DFT results

formula	functional	remark	ΔEf [NH₃(g)/H₂(g) reference] [eV]
NH₂/Ru(101̄1) adsorption system	RPBE//rev-vdW-DF2	the same calculation in rev-vdW-DF2 missed its lab check	-0.47